crystal & method & valence offset (film less substrate) [eV] & conduction offset (film less substrate) [eV] \\
\hline
AlN(11-20) on top of trigonal SiO$_{2}$(10-10) & r2SCAN+rVV10 with HSE06 band edges & 2.52 & 0.302 \\
CaF$_{2}$(111) on top of LaBr$_{3}$(10-10) & r2SCAN+rVV10 with HSE06 band edges & -1.74 & 3.35 \\